Computed values

amorphous phase of InGaZnO4 (270 K/ps quench), O atom (bonded to 3 Ga; 2.85 Å from the defect) at an O vacancy (charge 0; the missing O was bonded to 1 In, 1 Ga and 2 Zn; nearest metals Ga at 1.7 Å, In at 1.8 Å, Zn at 2.5 Å, Zn at 2.6 Å and Ga at 3.4 Å) / LAK on r²SCAN geometries (remark: such values missed their lab check; a learned potential made the glass) / ¹⁷O C_Q 4.42 MHz